Simulation summary

| Compound | Symmetry | Case | Method | WF [eV] |
|---|---|---|---|---|
| (110)-oriented tetragonal PdAu4Ag4 surface | I4/mmm | 12.2 Å slab | vdW-DF-cx | 4.80 |